{"formula": "Sc5Cu2", "sg": "No. 15", "xc": "r²SCAN", "ε1 at 633 nm": -2.0, "Im(ε) at 633 nm": 18}
{"formula": "LiSmS2", "sg": "R-3m", "xc": "r²SCAN", "mean atoms-in-molecules (AIM) charge on Li [e]": 0.91, "mean atoms-in-molecules (AIM) charge on Sm [e]": 1.94, "mean atoms-in-molecules (AIM) charge on S [e]": -1.42}
{"formula": "LuAsSe", "sg": "No. 62", "xc": "r²SCAN", "fraction of incident sunlight absorbed by an opaque specimen [%]": 53, "visible light transmission (VLT) through a 10 nm film [%]": 39, "width of the energy range where the principal components of Re ε differ in sign [eV]": 0.00, "mean ε2 over 800–2500 nm (interband only, no Drude term)": 25}
{"formula": "Ti2Pt8Ge", "sg": "No. 71", "xc": "r²SCAN", "ε2^inter(0.5 eV)": 36, "ε2^inter(0.75 eV)": 34, "ε2^inter(1 eV)": 39, "ε2^inter(1.25 eV)": 37, "ε2^inter(1.5 eV)": 37, "ε2^inter(2 eV)": 32}
{"formula": "CsCoScCl6", "sg": "No. 5", "xc": "r2SCAN+U+rVV10", "electron occupation of the 5p subshell per cesium atom": 6.0, "barycentre of the filled part of the Cs 5p band referenced to the valence band edge Ev [eV]": -6.23, "electron occupation of the 3d subshell per cobalt atom": 7.2, "barycentre of the filled part of the Co 3d band referenced to the valence band edge Ev [eV]": -2.67, "electron occupation of the 3d subshell per scandium atom": 1.5, "electron occupation of the 3p subshell per chlorine atom": 5.6}
{"formula": "Na9LaSi4S12", "sg": "No. 5", "xc": "r²SCAN", "effective mass of electrons at an angle of 4° to the crystallographic c axis [m_e]": 2.6, "electron effective mass along [010] [m_e]": 4.1, "mn* at 4° to the bc-plane normal [m_e]": 12}
{"formula": "SbOF3", "sg": "No. 63", "xc": "r2SCAN+rVV10", "volume [A^3/atom]": 12.7}
{"formula": "Sr3Th3UN8", "sg": "No. 166", "xc": "r²SCAN", "electron occupation of the 6d subshell per thorium atom": 1.8, "barycentre of the filled part of the Th 6d band referenced to the valence band edge Ev [eV]": -2.14, "electron occupation of the 5f subshell per thorium atom": 0.7, "barycentre of the filled part of the Th 5f band referenced to the valence band edge Ev [eV]": -1.30, "electron occupation of the 6d subshell per uranium atom": 2.0, "barycentre of the filled part of the U 6d band referenced to the valence band edge Ev [eV]": -2.48}
{"formula": "C9H13ClN2O5", "sg": "No. 2", "xc": "r2SCAN+rVV10", "electron occupation of the 2p subshell per carbon atom": 2.8, "barycentre of the filled part of the C 2p band referenced to the valence band edge Ev [eV]": -4.67, "electron occupation of the 1s subshell per hydrogen atom": 0.7, "barycentre of the filled part of the H 1s band referenced to the valence band edge Ev [eV]": -5.45, "electron occupation of the 2p subshell per oxygen atom": 4.7, "barycentre of the filled part of the O 2p band referenced to the valence band edge Ev [eV]": -2.70}
{"formula": "Na4Y3ScTe8", "sg": "No. 166", "xc": "r2SCAN+rVV10", "formation energy per atom [eV per atom]": -1.53}
{"formula": "Mn6Ru6Ga3Ge", "sg": "No. 166", "xc": "r²SCAN", "average atomic basin volume of manganese from Bader analysis [Å3]": 10.9, "average atomic basin volume of ruthenium from Bader analysis [Å3]": 16.7, "average atomic basin volume of gallium from Bader analysis [Å3]": 12.2, "average atomic basin volume of germanium from Bader analysis [Å3]": 12.7}
{"formula": "La5Sn4", "sg": "Pnma", "xc": "r²SCAN", "electron occupation of the 5d subshell per lanthanum atom": 2.0, "band center ε_5d − EF of occupied La states [eV]": -1.73, "electron occupation of the 4f subshell per lanthanum atom": 0.1, "band center ε_4f − EF of occupied La states [eV]": -1.11, "electron occupation of the 5s subshell per tin atom": 1.4, "band center ε_5s − EF of occupied Sn states [eV]": -6.91}
{"formula": "PaFe2B6", "sg": "Immm", "xc": "r²SCAN", "calculated energy gap including spin-orbit interaction [eV]": 0.00}
{"formula": "Y2CoNiGa4", "sg": "No. 38", "xc": "r²SCAN", "average atomic basin volume of yttrium from Bader analysis [Å3]": 15.5, "average atomic basin volume of cobalt from Bader analysis [Å3]": 16.1, "average atomic basin volume of nickel from Bader analysis [Å3]": 16.1, "average atomic basin volume of gallium from Bader analysis [Å3]": 18.5}
{"formula": "YSc5Ru4", "sg": "No. 123", "xc": "r²SCAN", "K0 [GPa]": 102}
{"formula": "YAu4Ga2Al", "sg": "No. 166", "xc": "r²SCAN", "calculated band gap Eg [eV]": 0.00}
{"formula": "CsKLiBi", "sg": "R3m", "xc": "HSE06", "calculated minimum direct energy gap [eV]": 0.49, "calculated energy gap including spin-orbit interaction [eV]": 0.00}
{"formula": "SrCaCrF7", "sg": "No. 62", "xc": "r2SCAN+U", "K0 [GPa]": 69}
{"formula": "Ca5Al2Sb", "sg": "I4/mcm", "xc": "r²SCAN", "electron occupation of the 3p subshell per aluminum atom": 3.3, "band center ε_3p − EF of occupied Al states [eV]": -1.28, "electron occupation of the 5s subshell per antimony atom": 1.8, "band center ε_5s − EF of occupied Sb states [eV]": -9.28, "electron occupation of the 5p subshell per antimony atom": 4.9, "band center ε_5p − EF of occupied Sb states [eV]": -2.45}
{"formula": "SrIr2Zn2B", "sg": "No. 123", "xc": "r²SCAN", "reflectance at 450 nm [%]": 42, "reflectance at 550 nm [%]": 35, "reflectance at 633 nm [%]": 45, "reflectance at 650 nm [%]": 46}
{"formula": "Sr6IrPt", "sg": "Amm2", "case": "193Ir Mössbauer spectrum", "xc": "r2SCAN+rVV10", "Ir isomer shift δ (vs. Ir metal) [mm/s]": 2.11}
{"formula": "V2O5", "sg": "C2/m", "xc": "r2SCAN+rVV10", "rate of change of the band gap with pressure [meV/GPa]": -75.5, "calculated slope of Eg versus the natural logarithm of volume [eV]": 3.60, "calculated V(∂Eg^dir/∂V) [eV]": 2.04, "inverse volume compressibility [GPa]": 47.7, "expt.": "V2O5 (Pmmn): bulk modulus = 50 GPa"}
{"formula": "Ba2Pd7", "sg": "No. 166", "xc": "r²SCAN", "width of the energy range where the principal components of Re ε differ in sign [eV]": 0.00, "mean ε2 over 800–2500 nm (interband only, no Drude term)": 30}
{"formula": "Pd2CuIn", "sg": "I4/mmm", "xc": "r²SCAN", "size of the Cu NMR quadrupolar coupling CQ [MHz]": 11.5, "highest NQR transition frequency for Cu [MHz]": 5.76, "Vzz(In) [×10²¹ V/m²]": -4.77, "quadrupole asymmetry parameter for indium": 0.00, "size of the In NMR quadrupolar coupling CQ [MHz]": 89.1, "highest NQR transition frequency for In [MHz]": 14.8}
{"formula": "LaCu2", "sg": "No. 191", "xc": "r²SCAN", "average atomic basin volume of lanthanum from Bader analysis [Å3]": 22.8, "average atomic basin volume of copper from Bader analysis [Å3]": 19.6}
{"formula": "CsRb4H5", "sg": "No. 71", "xc": "r2SCAN+rVV10", "hull distance [meV atom⁻¹]": 6, "cohesive energy (E_coh) [eV per atom]": 1.86, "calculated density [g/cm3]": 2.92}
{"formula": "AgScCl4", "sg": "No. 12", "xc": "r2SCAN+rVV10", "valence band DOS mass [m_e]": 2.9, "effective DOS Nv (T = 300 K) [per cm³]": 1.3e+20, "energy offset between the first and second valence bands [eV]": 0.76}
{"formula": "Ba5In2Al3Sn", "sg": "No. 187", "xc": "r²SCAN", "first-neighbor distance r(Al–Al) [Å]": 2.76, "distance between the nearest indium and aluminum atoms [Å]": 2.84, "distance between the nearest barium and indium atoms [Å]": 3.56, "distance between the nearest barium and tin atoms [Å]": 3.56, "distance between the nearest barium and aluminum atoms [Å]": 3.65}
{"formula": "CsAgHgS2", "sg": "Cmme", "xc": "r2SCAN+rVV10", "conduction-band effective mass [m_e]": 0.38}
{"formula": "CdSiP2", "sg": "I-42d", "xc": "r²SCAN", "conduction-band effective mass [m_e]": 0.36}
{"formula": "yttrium fluorosulfide (YSF)", "sg": "No. 12", "xc": "r2SCAN shifted to the HSE06 gap", "long-wavelength refractive index": 2.07, "ion-clamped dielectric constant": 4.29, "index of refraction at 589 nm": 2.14, "optical anisotropy Δn in the long-wavelength limit": 0.156, "double refraction for 589 nm light": 0.178, "Abbe's number": 22}
{"formula": "barium cadmium niobate (Ba3CdNb2O9)", "sg": "No. 164", "xc": "HSE06", "calculated band gap Eg [eV]": 4.49}